First-principles data

Si3Ge (P-4m2) with Ga on 2.08% of the Si sites (7.5×10²⁰ cm⁻³), ordered alloy, periodic array of neutral dopants, site beside 2 Si and 2 Ge, at the undoped r2SCAN lattice, site symmetry mm2, no spin-orbit coupling by TASK on r²SCAN geometries (remark: the same calculation in HSE06 missed its lab check; another form is close in energy, and other methods may prefer it) => hole optical mass 0.318 m₀, bare plasma frequency ωp 1.81 eV
Ge-site-doped SiGe (F-43m) with 7.3×10²⁰ In atoms per cm³ (3.12% of that sublattice), long-range-ordered alloy, regularly spaced neutral dopants, constrained to the pristine r2SCAN cell, no SO coupling by LAK on r²SCAN geometries (remark: the same calculation in HSE06 missed its lab check) => hole optical mass 0.343 m₀, bare plasma frequency ωp 1.72 eV
Si3Ge (P-4m2) with B on 6.25% of the Ge sites (7.5×10²⁰ cm⁻³), ordered alloy, periodic array of neutral dopants, at the undoped r2SCAN lattice, no spin-orbit coupling by TASK on r²SCAN geometries (remark: the same calculation in HSE06 missed its lab check) => hole optical mass 0.317 m₀, bare plasma frequency ωp 1.81 eV